Computed values

With LC-ωPBE + transition-state theory with a kT/h prefactor, we obtain for a Ga dangling-bond centre with two As and one O neighbours near the interface of Al2O3 and cation-terminated In0.5Ga0.5As(001) (0.5 Å into the In0.5Ga0.5As from interface 2, the lower cation-terminated (001) face of In0.5Ga0.5As against Al2O3, total charge 0, reaction: Ga• + HCl → Ga-Cl + H) (remark: one path at one site in one model; the dangling bond's spin starts on another atom; the released atom ends up bonded, not free; the products have a lower arrangement; not checked against measurements) a log10 of the zero-point-corrected reverse rate per second (at 125 °C) of -5.8 and a log10 of the zero-point-corrected reverse rate per second (at 400 °C) of 2.1.